Calculated properties

Within HISS+SOC, rhombohedral Zn3Mg2Se2Te3 (11-20) (R3m, #160) (thickness t = 6.4 Å) is found to have a calculated minimum direct band gap of 2.953 eV.
Within r²SCAN, the (10-10) surface of Mg4Rh2Ag3 (P-3m1) (3.8 Å film) is found to have a surface energy σ of 1.31 J/m².
AgHgSCl (Pmma) was studied in PBEsol, where its enthalpy of formation equals -0.35 eV atom⁻¹.
A neutral germanium-on-carbon antisite defect in tetragonal ordered Sn0.5Ge3.5C (I-4m2, #119) (relative to the pure elements, supercell of 50 atoms) was studied in PBEsol, where its energy of formation equals -2.65 eV.
tetragonal PbSr4O5 (I4, #79) was studied in r²SCAN, where its calculated largest energy gap near the Fermi level equals 3.153 eV and its calculated occupied-unoccupied gap equals 3.153 eV.
A (100) slab of Ni3Sr2 (~8 Å thick, outermost Sr replaced by Eu) was studied in PBEsol, where its net magnetization equals 1.25 μ_B/atom.
Within SOGGA, niobium on the hafnium site in trigonal SnZrHf (P31m, #157) (site fraction 1/9) is found to have a mean density of states in a window of roughly ±0.4 eV centred on EF of 0.551 states/eV per atom.
Within r²SCAN, monoclinic Ru8Ir (C2/m, #12) is found to have a mean density of states in a window of roughly ±0.4 eV centred on EF of 0.992 states/eV per atom.
Within HSE06, a neutral vacancy on the chlorine sublattice (site 2 of 3) in monoclinic ZnTlCl3 (Cc, #9) (30 atoms/cell) is found to have an average outward relaxation of the first-neighbor shell around the defect of -0.365 Å and a largest atomic shift in the host crystal of 1.475 Å.
Within PBEsol, tetragonal Cu3NiCo3 (100) (I4mm, #107) (thickness t = 6.2 Å) is found to have a net magnetization of 0.81 μ_B/atom.
monoclinic AlGa3BAs5 (Cm, #8) was studied in PBEsol, where its polycrystalline longitudinal sound velocity equals 5.363 km s⁻¹, its aggregate shear-wave velocity VS equals 3.135 km s⁻¹ and its Debye characteristic temperature from elastic data equals 377.4 K.
monoclinic Bi4Sb2Se4Te5 (Cm, #8) was studied in HSE06+D3, where its calculated Eg equals 0.62 eV.
Within MACE-MPA-0 (machine-learned potential), gallium on the silicon site (site 1 of 4) in trigonal TiSi4TaC6 (P3m1, #156) (site fraction 1/16) is found to have a substitutional energy of 1.30 eV.
Sodium at a substitutional site in cubic Au (Im-3m, #229) (site fraction 1/32) was studied in PBEsol, where its mean density of states in a window of roughly ±0.4 eV centred on EF equals 0.278 states/eV per atom.
Within r²SCAN, trigonal AgPt2Se3 (P-3m1, #164) (remark: doubtful: the gap is so narrow that the bands may be inverted) is found to have an average electron effective mass of 0.17 m_e.
A neutral vacancy on the selenium sublattice (next to 1 In) in trigonal InYSe3 (P3m1, #156) (35 atoms/cell) was studied in SCAN+rVV10, where its calculated largest energy gap near the Fermi level equals 1.376 eV and its calculated occupied-unoccupied gap equals 1.376 eV.
Within HSE12, a two-dimensional crystal of rhombohedral TaS2H (R3m, #160) (N = 2 layers) is found to have a calculated Eg of 3.27 eV.
orthorhombic CuRh5Y6 (010) (Cmmm, #65) (thickness t = 7.2 Å) was studied in r²SCAN+SOC (remark: doubtful: it includes the strain energy of another functional's geometry), where its surface energy σ equals 1.37 J/m².
TaAg (Pm-3m) was studied in EAM (force field), where its average volume per atom equals 18.0 Å3/atom.
Within r²SCAN, a neutral vacancy on the rubidium sublattice in tetragonal AuAgRb2H6 (I4/mmm, #139) (relative to the pure elements, supercell of 40 atoms) is found to have an energy of formation of 3.61 eV.
Within PBEsol+D3(BJ), hexagonal BiSnCs (10-10) (P63mc, #186) (thickness t = 15.8 Å) (remark: doubtful: it includes the strain energy of another functional's geometry) is found to have a surface energy σ of 0.63 J/m².
Within r²SCAN, sulfur on the boron site in tetragonal Nb3B2 (P4/mbm, #127) (site fraction 1/12) is found to have a mean density of states in a window of roughly ±0.4 eV centred on EF of 0.286 states/eV per atom.
orthorhombic VWNb2S8 (Pmm2, #25) was studied in PBEsol+DMFT, where its maximum long-time d-shell magnetic moment in the paramagnetic phase equals 0.376 Bohr magnetons and its max. instantaneous d moment equals 1.832 Bohr magnetons.
Within HSE06, orthorhombic PdTi5 (100) (Cmmm, #65) (thickness t = 8.7 Å) is found to have a mean density of states in a window of roughly ±0.2 eV centred on EF of 0.846 states/eV per atom.
monoclinic Ag2SiTe3 (010) (P21/c, #14) (thickness t = 7.3 Å) was studied in PET-OMAD-S (machine-learned potential), where its surface energy σ equals 0.22 J/m².
A neutral zinc-on-magnesium antisite defect (site 1 of 2) in trigonal Zn5CdMg2O8 (P3m1, #156) (relative to the pure elements, supercell of 48 atoms) was studied in r²SCAN, where its energy of formation equals 2.43 eV.
Within PET-MAD-S 1.6 (machine-learned potential), trigonal Ti3HfC2As2 (P3m1, #156) is found to have a single-crystal elastic constant C44 of 157.9 GPa, a Poisson's ratio from the Hill-averaged bulk and shear moduli of 0.187, a polycrystalline longitudinal sound velocity of 6.633 km s⁻¹, an aggregate shear-wave velocity VS of 4.116 km s⁻¹ and a Debye characteristic temperature from elastic data of 561.9 K.
Within MACE-MPA-0 (machine-learned potential), orthorhombic NiSrGe2 (100) (Cmmm, #65) (thickness t = 4.1 Å) (remark: doubtful: the cells may differ in a second way, such as a distortion that only some of them made, so their differences needn't come from the stated change) is found to have a surface energy σ of 0.77 J/m².
Within r²SCAN+D4, a neutral sulfur-on-tellurium antisite defect in trigonal Zn5MgS5Te (P3m1, #156) (relative to the pure elements, supercell of 48 atoms) is found to have an energy of formation of -1.49 eV.
Within PBEsol, a neutral zirconium interstitial in hexagonal Zr6HfSc (P-6m2, #187) (relative to the pure elements, supercell of 24 atoms) is found to have an energy of formation of 2.80 eV.
tetragonal Fe2Sr2BaO6 (101) (I4/mmm, #139) (thickness t = 3.8 Å) was studied in r²SCAN (remark: not the ground state), where its ionization potential (IP) equals 4.37 eV.
Within r²SCAN, tetragonal Pt3Co (110) (P4/mmm, #123) (thickness t = 7.7 Å) is found to have a spin polarization near the Fermi level of -23.49 % and a largest local magnetic moment (spin contribution) of 2.266 Bohr magnetons.